At the LAK on r2SCAN geometries level, an In atom (bonded to 5 O at 2.07 to 2.17 Å) in amorphous InGaZnO4 of low density (4.75 g/cm³) (defect-free, quenched sample 8) (remark: such values missed their lab check, which had only other elements; a learned potential made the glass) shows an indium-115 quadrupolar coupling C_Q of -107 MHz.